{"compound": "a-InGaZnO₄ at a low density of 5.24 g/cm³", "system": "Ga atom (bonded to 4 O at 1.77 to 1.85 Å), non-defective cell, melt-quench realization 5", "method": "DFT (r2SCAN)", "remark": "such values missed their lab check; a learned potential made the glass", "nuclear quadrupole coupling constant C_Q of ⁷¹Ga [MHz]": -14.7, "electric-field-gradient (EFG) asymmetry η": 0.58}
{"compound": "amorphous Ga-Zn-O with Ga:Zn = 1:1", "system": "Ga atom (bonded to 4 O; 2.49 Å from the defect) at interstitial H (charge -1; as a hydroxyl; nearest metals Ga at 2.5 Å, Ga at 2.5 Å, Zn at 2.5 Å, Zn at 2.6 Å and Zn at 2.8 Å)", "method": "DFT (r2SCAN)", "remark": "such values missed their lab check; a learned potential made the glass; metals trap two of the electrons, and in HSE06 such forms are almost never as stable as charge +1", "nuclear quadrupole coupling constant C_Q of ⁷¹Ga [MHz]": 18.5, "electric-field-gradient (EFG) asymmetry η": 0.46}
{"compound": "amorphous Ga-Zn-O with Ga:Zn = 1:2", "system": "Ga atom (bonded to 4 O; 3.62 Å from the defect) at an O vacancy (charge +2; the missing O was bonded to 2 Ga and 2 Zn; nearest metals Ga at 2.1 Å, Zn at 2.4 Å, Zn at 2.8 Å, Ga at 3.0 Å and Zn at 3.4 Å)", "method": "HSE06 on r2SCAN geometries", "remark": "such values missed their lab check; a learned potential made the glass; includes a lasting rearrangement of the glass", "nuclear quadrupole coupling constant C_Q of ⁷¹Ga [MHz]": 23.5}
{"compound": "amorphous InGaZnO_x (In/Ga/Zn molar ratio 1/1/2)", "system": "Ga atom (bonded to 5 O at 1.90 to 2.04 Å), non-defective cell, melt-quench realization 4", "method": "HSE06 on r2SCAN geometries", "remark": "such values missed their lab check; a learned potential made the glass", "nuclear quadrupole coupling constant C_Q of ⁷¹Ga [MHz]": -11.7}
{"compound": "amorphous In-Ga oxide (In:Ga = 1:1)", "system": "Ga atom (bonded to 5 O; 3.30 Å from the defect) at interstitial H (charge -1; as H on metal; nearest metals In at 1.8 Å, Ga at 2.1 Å, In at 2.3 Å, Ga at 3.3 Å and In at 3.4 Å)", "method": "DFT (r2SCAN)", "remark": "such values missed their lab check; a learned potential made the glass; usually not the lowest form at this charge", "nuclear quadrupole coupling constant C_Q of ⁷¹Ga [MHz]": 16.9, "electric-field-gradient (EFG) asymmetry η": 0.66}
{"compound": "amorphous InGaZnO_x (In/Ga/Zn molar ratio 1/3/6)", "system": "Ga atom (bonded to 4 O; 3.45 Å from the defect) at an O vacancy holding two H (charge 0; as two H on metals; the missing O was bonded to 1 Ga and 3 Zn; nearest metals Zn at 2.0 Å, Zn at 2.1 Å, Ga at 2.6 Å, Zn at 2.8 Å and Zn at 3.3 Å)", "method": "LAK on r2SCAN geometries", "remark": "such values missed their lab check; a learned potential made the glass", "nuclear quadrupole coupling constant C_Q of ⁷¹Ga [MHz]": 22.8}
{"compound": "amorphous In-Ga-O with In:Ga = 1:5", "system": "Ga atom (bonded to 5 O; 2.82 Å from the defect) at interstitial H (charge -1; as H on metal; nearest metals Ga at 1.7 Å, Ga at 1.8 Å, Ga at 2.3 Å, Ga at 2.8 Å and In at 3.3 Å)", "method": "DFT (r2SCAN)", "remark": "such values missed their lab check; a learned potential made the glass; usually not the lowest form at this charge", "nuclear quadrupole coupling constant C_Q of ⁷¹Ga [MHz]": -19.9, "electric-field-gradient (EFG) asymmetry η": 0.86}
{"compound": "amorphous InGaZnO_x (In/Ga/Zn molar ratio 3/1/2)", "system": "Ga atom (bonded to 4 O; 3.85 Å from the defect) at an O vacancy holding one H (charge +1; as H on metal; the missing O was bonded to 3 In; nearest metals In at 2.1 Å, In at 2.2 Å, In at 2.6 Å, Zn at 3.3 Å and Zn at 3.5 Å)", "method": "DFT (r2SCAN)", "remark": "such values missed their lab check; a learned potential made the glass", "nuclear quadrupole coupling constant C_Q of ⁷¹Ga [MHz]": -8.8, "electric-field-gradient (EFG) asymmetry η": 0.85}
{"compound": "amorphous In-Ga-Zn oxide (In:Ga:Zn = 1:3:2)", "system": "Ga atom (bonded to 4 O; 3.65 Å from the defect) at interstitial H (charge -1; as a hydroxyl; nearest metals Zn at 2.4 Å, Zn at 2.5 Å, Ga at 2.5 Å, Zn at 2.8 Å and In at 3.1 Å)", "method": "HSE06 on r2SCAN geometries", "remark": "such values missed their lab check; a learned potential made the glass; metals trap two of the electrons, and in HSE06 such forms are almost never as stable as charge +1; includes a lasting rearrangement of the glass", "nuclear quadrupole coupling constant C_Q of ⁷¹Ga [MHz]": -17.6}
{"compound": "amorphous Ga2O3", "system": "Ga atom (bonded to 5 O; to 4 O without the defect; 3.81 Å from the defect) at an O vacancy (charge 0; the missing O was bonded to 2 Ga; nearest metals Ga at 1.3 Å, Ga at 1.6 Å, Ga at 3.0 Å, Ga at 3.5 Å and Ga at 3.7 Å)", "method": "HSE06 on r2SCAN geometries", "remark": "such values missed their lab check; a learned potential made the glass; includes a lasting rearrangement of the glass", "nuclear quadrupole coupling constant C_Q of ⁷¹Ga [MHz]": 24.2}
{"compound": "amorphous InGaZnO_x (In/Ga/Zn molar ratio 3/2/1)", "system": "Ga atom (bonded to 5 O; 3.50 Å from the defect) at an O vacancy (charge 0; the missing O was bonded to 2 In and 2 Ga; nearest metals In at 1.9 Å, Ga at 2.2 Å, In at 2.3 Å, Ga at 2.4 Å and In at 2.9 Å)", "method": "LAK on r2SCAN geometries", "remark": "such values missed their lab check; a learned potential made the glass", "nuclear quadrupole coupling constant C_Q of ⁷¹Ga [MHz]": 16.8}
{"compound": "amorphous Ga-Zn-O with Ga:Zn = 2:1", "system": "Ga atom (bonded to 4 O; 2.59 Å from the defect) at interstitial H (charge -1; as H on metal; nearest metals Ga at 1.6 Å, Ga at 1.9 Å, Ga at 2.6 Å, Zn at 2.7 Å and Zn at 3.2 Å)", "method": "LAK on r2SCAN geometries", "remark": "such values missed their lab check; a learned potential made the glass; usually not the lowest form at this charge", "nuclear quadrupole coupling constant C_Q of ⁷¹Ga [MHz]": -13.2}
{"compound": "amorphous InGaZnO_x (In/Ga/Zn molar ratio 1/4/1)", "system": "Ga atom (bonded to 4 O at 1.82 to 1.88 Å), non-defective cell, melt-quench realization 2", "method": "LAK on r2SCAN geometries", "remark": "such values missed their lab check; a learned potential made the glass", "nuclear quadrupole coupling constant C_Q of ⁷¹Ga [MHz]": 14.4}
{"compound": "amorphous In-Ga-Zn oxide (In:Ga:Zn = 2:3:1)", "system": "Ga atom (bonded to 4 O; 3.01 Å from the defect) at an O vacancy holding two H (charge +2; as one H on metal and a hydroxyl; the missing O was bonded to 2 In, 1 Ga and 1 Zn; nearest metals Ga at 1.8 Å, In at 2.2 Å, Zn at 2.5 Å, In at 2.5 Å and In at 3.6 Å)", "method": "HSE06 on r2SCAN geometries", "remark": "such values missed their lab check; a learned potential made the glass; the sign means little, as η is near 1", "nuclear quadrupole coupling constant C_Q of ⁷¹Ga [MHz]": 11.1}
{"compound": "amorphous InGaZnO_x (In/Ga/Zn molar ratio 1/2/1)", "system": "Ga atom (bonded to 4 O; 3.73 Å from the defect) at an O vacancy (charge 0; the missing O was bonded to 1 In, 2 Ga and 1 Zn; nearest metals In at 1.4 Å, Ga at 1.8 Å, Zn at 2.5 Å, Ga at 2.5 Å and Ga at 3.5 Å)", "method": "HSE06 on r2SCAN geometries", "remark": "such values missed their lab check; a learned potential made the glass; the sign means little, as η is near 1", "nuclear quadrupole coupling constant C_Q of ⁷¹Ga [MHz]": -23.2}
{"compound": "amorphous InGaZnO_x (In/Ga/Zn molar ratio 2/2/1)", "system": "Ga atom (bonded to 4 O at 1.80 to 1.89 Å), non-defective cell, melt-quench realization 7", "method": "DFT (r2SCAN)", "remark": "such values missed their lab check; a learned potential made the glass", "nuclear quadrupole coupling constant C_Q of ⁷¹Ga [MHz]": -14.6, "electric-field-gradient (EFG) asymmetry η": 0.18}